First-principles data

When Zn substituting for Al (site 2 of 6) in GaAl3N4 (Pm) (1 in 12) is calculated with PET-OMAD-S (machine-learned potential), the energy of substitution is 3.77 eV.
We ran GGA-PBEsol on fluorite europium(II) fluoride and found that its magnetic moment is 2.33 Bohr magnetons per atom.
When lithium at the silver position (next to 4 Ag and 8 In) in SnIn$_{2}$Ag$_{3}$ (P4/mmm) (doped with 16.7% lithium) is calculated with r²SCAN, the lattice parameter a is 3.097 Å, the length of lattice vector c is 12.97 Å, the mean dopant-site bond length (CN = 12) is 3.056 Å and the volumetric strain based on volume per atom is -0.673 %.
When the (100) surface of KAlF4 (I-4m2) (14.6 Å film) is calculated with PBE+D3(BJ), the electron affinity χ is 2.48 eV.
We ran rev-vdW-DF2 on VTaN$_{2}$ (P-6) and found that its ΔH$_{f}$ is -1.37 eV per atom.
When the (11-20) surface of CuPt-ordered Ga2AsSb (R3m) (4.2 Å film) is calculated with GGA-PBE, the valence band maximum below the vacuum level is 4.89 eV.
We ran PBE0@PBE on the (001) surface of BaGeO3 (P212121) (6.4 Å film) (remark: doubtful: the k-mesh, or the interpolation on it, may be too coarse) and found that its calculated lowest direct bandgap is 5.916 eV.
We ran PBE+D3(BJ) on arsenic at the tellurium position in HfWSe$_{2}$Te$_{2}$ (P-6m2) (1-in-8 replacement) and found that its energy of substitution is 0.44 eV.
When a L12 Co$_{3}$Ti(111) slab (Pm-3m) (film thickness 8.2 Å) is calculated with GGA-PBEsol, the magnetic moment is 0.73 Bohr magnetons per atom.
When a (010) slab of HfZrO$_{4}$ (HZO) (Pmmn) (film thickness 7.1 Å) is calculated with GGA-PBE, the electron affinity χ is 2.43 eV.
We ran GGA-PBE on Al3FeCo (Cm) and found that its atomic volume is 12.8 Å^3/atom.
When Sn$_{6}$Nb$_{6}$Y (P6/mmm) is calculated with GGA-PBEsol, the DOS within ~0.4 eV of E$_{F}$ is 0.427 states/eV per atom.
We ran GGA-PBEsol on cadmium at the indium position in orthorhombic indium monosulfide (Pnnm) (doped with 25% cadmium) and found that its calculated electronic gap between occupied and empty levels is 0.000 eV.
When Tl$_{2}$Na$_{8}$Cl$_{7}$FBr$_{2}$ (Pm) is calculated with GGA-PBEsol, the atomic volume is 23.5 Å^3/atom.
When a (11-20) slab of NaNbO$_{3}$ (sodium niobate) (R3c) (film thickness 5.4 Å) is calculated with LDA, the valence band maximum below the vacuum level is 5.95 eV.
We ran r²SCAN on an orthorhombic perovskite barium cerate(001) slab (Pnma) (film thickness 9.3 Å) and found that its valence band maximum below the vacuum level is 5.30 eV.
We ran GGA-PBEsol on the (11-20) surface of InGaN2 (R3m) (10.2 Å film) and found that its valence band maximum below the vacuum level is 5.37 eV.
We ran GGA-PBEsol on the (010) surface of marcasite-type RuAs2 (Pnnm) (12.3 Å film) and found that its average nearest-neighbor distance is 2.403 Å, its film thickness (nucleus to nucleus) is 11.00 Å and its smallest interatomic separation is 2.307 Å.
When a (100) slab of umangite (Cu$_{3}$Se$_{2}$) (film thickness 9.4 Å) is calculated with GGA-PBEsol, the surface energy is 1.15 J/m2.
We ran LDA on a neutral silicon-on-platinum antisite in Pd$_{2}$PtTiSi$_{4}$ (Pm) (32-site supercell, all Δμ = 0 relative to the elemental phases) and found that its formation energy is 2.43 eV.
We ran GGA-PBEsol on hafnium at the niobium position in Nb$_{3}$TaN$_{4}$ (P-6m2) (1-in-9 replacement) and found that its lattice parameter a is 5.882 Å, its length of lattice vector c is 2.861 Å, its mean dopant-site bond length (CN = 6) is 2.242 Å and its volumetric strain based on volume per atom is 0.653 %.
We ran GGA-PBE on a neutral aluminum-on-copper antisite in Al$_{7}$Cu (R-3m) (supercell size: 32 atoms) and found that its DOS within ~0.4 eV of E$_{F}$ is 0.357 states/eV per atom.
We ran GGA-PBE on a rutile molybdenum dioxide(100) slab (P4$_{2}$/mnm) (film thickness 7.0 Å) (remark: doubtful: the run may have ended in a false, metastable or unconverged electronic or spin state) and found that its surface energy is 1.25 J/m2.
We ran GGA-PBE on Sn3GeHfSiN8 (Pm) and found that its atomic volume is 15.2 Å^3/atom.